| crystal | case | functional | remark | sublimation entropy ΔS_sub at 298 K and 1 bar [J/(mol K)] |
|---|---|---|---|---|
| sublimation Al2(C6H11O)2Cl4(s) → Al2(C6H11O)2Cl4(g) (C6H11O has SMILES [O-]C1CCCCC1) | crystal of discrete molecules packed in P-1, 1 f.u. in the primitive cell | rev-vdW-DF2 | this method missed its lab check on differences between like compounds; probably too high, as the crystal has no thermal expansion or disorder | 248 |
| solid Ni(C14H23)2 (C14H23 has SMILES CC(C)c1cc(C(C)C)c(C(C)C)[cH-]1) | crystal of discrete molecules packed in P-1, 1 f.u. in the primitive cell | rev-vdW-DF2 | this method missed its lab check on differences between like compounds; probably too high, as the crystal has no thermal expansion or disorder | 245 |
| sublimation 1/2 Al2(C6H12NO)2(Me)4(s) → AlC8H18NO(g) (C6H12NO has SMILES CC([O-])=NC(C)(C)C) | molecular crystal, space group C2 | rev-vdW-DF2 | this method missed its lab check on differences between like compounds; probably too high, as the crystal has no thermal expansion or disorder | 221 |
| solid Cu(C13H25N2)(C8H18Si2) (C13H25N2 has SMILES CC(=CC(C)=NCC(C)C)[N-]CC(C)C, C8H18Si2 has SMILES C[Si](C)(C)C#C[Si](C)(C)C) | molecular solid, space group: P-1, formula units per primitive cell: 2 | rev-vdW-DF2 | this method missed its lab check on differences between like compounds; probably too high, as the crystal has no thermal expansion or disorder; a very soft mode may overstate the entropy and pressure | 273 |